Calculations on NaYS2 in R-3m with GGA-PBEsol yield a static permittivity of 13.2.
Calculations on tetragonal Be2TeSe in P-4m2 with r2SCAN meta-GGA yield a static permittivity of 8.0.
Calculations on monoclinic Be2I3Br in Cm with r2SCAN+D3(BJ) yield a static permittivity of 4.4.
Calculations on α-AlF3 in R-3c with GGA-PBE yield a static permittivity of 5.0. When it is measured, the static permittivity is 6.
With GGA-PBE, we obtain for YLuV2O8 in I-4 a static permittivity of 17.7.
With GGA-PBE, we obtain for monoclinic Al2GaInN4 in Pm a static permittivity of 10.5.
Calculations on KNa2SbS4 in I-42m with r2SCAN meta-GGA yield a static permittivity of 10.4.
Calculations on rhombohedral AlScLa2O6 in R-3 with GGA-PBEsol yield a static permittivity of 34.0.
With GGA-PBEsol, we obtain for monoclinic Ga2Ag2SeS3 in C2 (remark: doubtful) a static permittivity of 11.0.
Calculations on monoclinic In2Si2O7 in C2/m with GGA-PBEsol yield a static permittivity of 9.4.
Calculations on tetragonal InScYN3 in I4mm with GGA-PBE (remark: doubtful) yield a static permittivity of 101.3.
Calculations on monoclinic Al2Ga3InP6 in C2 with r2SCAN meta-GGA yield a static permittivity of 11.0.